Calculated properties

trigonal As₂Cl₉Cs₃ (space group P3̄m1), barium at the cesium position (site 2 of 2), 1 in 6 | DFT-PBEsol | substitution energy: -0.6 eV
Au2AgCuIn (space group R3m), (11-20) surface, 5.9 Å film | DFT-r2SCAN (remark: doubtful) | density of states within about 0.2 eV of the Fermi level: 0.266 states/eV per atom
LaAuZn2Ge (space group I4mm), (100) surface, 6.3 Å film | AM05 (remark: doubtful: the cell's symmetry or starting geometry may have kept it from a lower structure) | work function: 3.4 eV
rhombohedral CdInPSe (space group R3m) | DFT-HSE06 | volume: 27 Å³ per atom